compound & space group & functional & shear modulus [GPa] & Young's modulus [GPa] \\
\hline
Ge1 S4 Sb2 & R3̄m & r2SCAN+rVV10 & 26 & 65 \\
Ti3GaC & Cmcm & DFT (r2SCAN) & 115 & 277 \\